Computed values

According to r2SCAN, the (010) surface of CuVO<sub>3</sub> [Cm, No. 8] (7.8 Å thick layer) has a magnetization M of 0.10 μ_B/atom.

At the r2SCAN level, monoclinic TbHO<sub>2</sub> shows a magnetization M of 1.50 μ_B/atom.

At the HSE06 level, the (110) surface of TaMn<sub>2</sub>Si [Fm-3m, No. 225] (8.2 Å thick layer) shows a magnetization M of 0.75 μ_B/atom.

According to r2SCAN+D3(BJ)-ATM, the (110) surface of Cs<sub>2</sub>TlRuF<sub>6</sub> [Fm-3m, No. 225] (13.0 Å thick layer) has a magnetization M of 0.10 μ_B/atom.